The (1 0 0) facet of cobalt palladium silicide (CoPdSi) [P4/nmm, #129] (slab thickness = 3.5 Å) was studied in BEEF-vdW (remark: doubtful: it includes the strain energy of another functional's geometry), where its surface energy equals 1.94 J/m².
Within DFT-HSE06, the (110) surface of Sc4RuAg3 [P4/mmm] (11.5 Å film) (remark: doubtful: it includes the strain energy of another functional's geometry) is found to have a surface energy of 1.41 J/m².